DFT-r2SCAN run on YMnGeO5 (space group P-1), neutral vacancy on the Y sublattice, 32 atoms per supercell finished: mean outward shift of the defect site's first shell of neighbours = 0.227 Å, largest shift of a host atom = 0.496 Å
DFT-r2SCAN run on LaPtSbO6 (space group P312), neutral vacancy on the Sb sublattice, 54 atoms per supercell finished: mean outward shift of the defect site's first shell of neighbours = 0.272 Å, largest shift of a host atom = 0.299 Å
DFT-r2SCAN run on Hf2Ta3Mo3C8 (space group P1), neutral Mo-on-Ta antisite (site 2 of 3), 32 atoms per supercell finished: mean outward shift of the defect site's first shell of neighbours = 0.011 Å
DFT-HSE06 run on Mg2Zn5O7 (space group Cm), neutral vacancy on the O sublattice (site 4 of 7), 28 atoms per supercell finished: mean outward shift of the defect site's first shell of neighbours = -0.114 Å, largest shift of a host atom = 0.218 Å
DFT-r2SCAN run on Ca3Pd2 (space group R-3), neutral vacancy on the Ca sublattice (4-fold site), 30 atoms per supercell finished: mean outward shift of the defect site's first shell of neighbours = 0.159 Å, largest shift of a host atom = 0.463 Å
DFT-r2SCAN run on Ga5Al2As6Sb (space group R3m), neutral vacancy on the Ga sublattice (site 5 of 5), 42 atoms per supercell finished: mean outward shift of the defect site's first shell of neighbours = -0.188 Å, largest shift of a host atom = 0.226 Å
DFT-r2SCAN run on ScHfPtPd (space group F-43m), neutral vacancy on the Sc sublattice, 32 atoms per supercell finished: mean outward shift of the defect site's first shell of neighbours = 0.176 Å, largest shift of a host atom = 0.183 Å
DFT-PBEsol run on Ga3AlN4 (space group I-42m), neutral vacancy on the Al sublattice, 32 atoms per supercell finished: mean outward shift of the defect site's first shell of neighbours = 0.282 Å, largest shift of a host atom = 0.285 Å
DFT-r2SCAN run on RhCu (space group I41/amd), neutral Rh-on-Cu antisite, 32 atoms per supercell finished: mean outward shift of the defect site's first shell of neighbours = 0.015 Å, largest shift of a host atom = 0.025 Å
DFT-r2SCAN run on Sr3Ir4Sn4 (space group I-42m), neutral Sn vacancy, 33-atom cell finished: mean outward shift of the defect site's first shell of neighbours = 0.110 Å, largest shift of a host atom = 0.850 Å
DFT-r2SCAN run on La4IrPdTe2 (space group P2/m), neutral vacancy on the Ir sublattice, 32 atoms per supercell finished: mean outward shift of the defect site's first shell of neighbours = 0.178 Å, largest shift of a host atom = 0.202 Å
DFT-r2SCAN run on LaTaN2O (space group Pbcm), neutral vacancy on the Ta sublattice, 40 atoms per supercell finished: mean outward shift of the defect site's first shell of neighbours = 0.061 Å, largest shift of a host atom = 0.223 Å
DFT-r2SCAN run on Y5C (space group R-3m), neutral vacancy on the C sublattice, 24 atoms per supercell finished: mean outward shift of the defect site's first shell of neighbours = 0.097 Å, largest shift of a host atom = 0.104 Å
DFT-r2SCAN run on Pd7Au6Sn3 (space group P4/mmm), neutral Sn vacancy (next to 4 Au and 8 Pd), 32-atom cell finished: mean outward shift of the defect site's first shell of neighbours = -0.058 Å, largest shift of a host atom = 0.173 Å
DFT-r2SCAN run on ZrMnZn4 (space group F-43m), neutral Mn-on-Zn antisite, 24 atoms per supercell finished: mean outward shift of the defect site's first shell of neighbours = 0.000 Å, largest shift of a host atom = 0.038 Å
DFT-PBEsol run on CeFeSi (space group P4/nmm), neutral Ce-on-Fe antisite, 24 atoms per supercell finished: mean outward shift of the defect site's first shell of neighbours = 0.360 Å, largest shift of a host atom = 0.364 Å